* CsCl-type ruthenium monosilicide [Pm$\bar{3}$m, #221], [001], [110] shear strain component = +2.4%: r²SCAN wavenumber of the lowest-lying optical phonon at the Brillouin zone centre (negative if imaginary) 205.2 1/cm
* tetragonal Na$_5$Cd$_2$As$_3$ [I4/mmm, #139]: PET-OMat-S (machine-learned potential) wavenumber of the lowest-lying optical phonon at the Brillouin zone centre (negative if imaginary) 52.57 1/cm
* 3R-molybdenum disulfide [R3m, #160], uniaxial [11$\bar{2}$0] strain of +1.2%: GFN1-xTB (tight binding) (remark: doubtful: it relaxed to a cell whose proportions differ from the given one's by over 8%) wavenumber of the lowest-lying optical phonon at the Brillouin zone centre (negative if imaginary) 235.9 1/cm
* hexagonal Mg$_2$Pt$_3$O$_8$ [P6$_3$mc, #186]: PET-OMAD-S (machine-learned potential) wavenumber of the lowest-lying optical phonon at the Brillouin zone centre (negative if imaginary) 62.54 1/cm
* GeSi7 [Amm2], +1% uniaxial strain along [001], other dimensions held: CHGNet 0.3.0 (machine-learned potential) wavenumber of the lowest-lying optical phonon at the Brillouin zone centre (negative if imaginary) 95.75 1/cm
* tetragonal Ga$_2$O$_2$Se [I4/mmm, #139]: LDA wavenumber of the lowest-lying optical phonon at the Brillouin zone centre (negative if imaginary) -98.48 1/cm
* D022 vanadium trialuminide, (001)-plane biaxial strain: +3.6%: PET-MAD-S 1.6 (machine-learned potential) wavenumber of the lowest-lying optical phonon at the Brillouin zone centre (negative if imaginary) 244.1 1/cm
* HfMoS5 [Pm]: PET-OMAD-S (machine-learned potential) wavenumber of the lowest-lying optical phonon at the Brillouin zone centre (negative if imaginary) -78.20 1/cm